Calculated properties

CeCoGe2Ir (I-4m2)
functional: PET-OMat-S (machine-learned potential)
remark: without LO-TO splitting
maximum zone-center phonon frequency (no LO-TO splitting): 261 cm^-1